HSE06 run on TiFeNiSi2 (I-4m2) finished: mean density of states in a window of roughly ±0.2 eV centred on EF = 0.388 states/eV per atom, Hill-averaged shear modulus GH = 98.46 GPa, aggregate Young's modulus Y (VRH) = 253.0 GPa, C11 = 306.0 GPa, C12 = 140.0 GPa, C13 = 126.8 GPa